First-principles data

Formula	Theory	Remark	Result
fully strained (unrelaxed in-plane) epitaxial Zr layer on Ti(0001)	RPBE	the same calculation in r2SCAN+rVV10 missed its lab check on wetting; the slab's magnetism may be an artefact	energy per atom to add monolayer 1 from the unstrained bulk metal (negative if it wets) 0.13 eV; energy per atom to add monolayer 2 from the unstrained bulk metal 0.15 eV; energy per atom to add monolayer 3 from the unstrained bulk metal 0.15 eV; change in surface energy from the first monolayer, against the bulk metal 0.27 J/m²; binding energy per atom of the first monolayer against free atoms (positive if bound) 5.53 eV; energy per atom to bury the first monolayer under the substrate's top layer 0.20 eV
pseudomorphic Hf/ZrN(100) with a clean substrate surface	rev-vdW-DF2	the same calculation in r2SCAN+rVV10 missed its lab check on wetting	energy per atom to add monolayer 1 from the unstrained bulk metal (negative if it wets) 0.26 eV; energy per atom to add monolayer 2 from the unstrained bulk metal -0.21 eV; energy per atom to add monolayer 3 from the unstrained bulk metal 0.09 eV; change in surface energy from the first monolayer, against the bulk metal 0.39 J/m²; binding energy per atom of the first monolayer against free atoms (positive if bound) 6.22 eV
fully strained (unrelaxed in-plane) epitaxial Ir layer on Au(100)	r²SCAN+rVV10	this method missed its lab check on wetting	energy per atom to add monolayer 1 from the unstrained bulk metal (negative if it wets) 2.02 eV; energy per atom to add monolayer 2 from the unstrained bulk metal -0.32 eV; energy per atom to add monolayer 3 from the unstrained bulk metal 0.32 eV; change in surface energy from the first monolayer, against the bulk metal 3.85 J/m²; binding energy per atom of the first monolayer against free atoms (positive if bound) 5.56 eV; energy per atom to bury the first monolayer under the substrate's top layer -0.73 eV
fully strained (unrelaxed in-plane) epitaxial Pt layer on Al(110)	GGA-PBEsol	the same calculation in r2SCAN+rVV10 missed its lab check on wetting; the first layer mixes with or tears the substrate; includes a change of the substrate itself	energy per atom to add monolayer 1 from the unstrained bulk metal (negative if it wets) -2.03 eV; change in surface energy from the first monolayer, against the bulk metal -2.85 J/m²